Crystal; Space group; System; Method; Remark; Integrated spin density summed over all Hf sites [electrons]; Integrated spin density summed over all O sites [electrons]
monoclinic HfO₂; P2₁/c, no. 14; Vac_{Hf} center, charge -3, spin 1/2, about C1 symmetry; PBEsol on HSE06 geometries; this charge is never the stable one; -0.01; 1.01